At the GGA-PBEsol level, the (100) surface of Zr2PdH2 (I4/mmm) (9.5 Å film) shows a surface energy of 1.94 J/m2.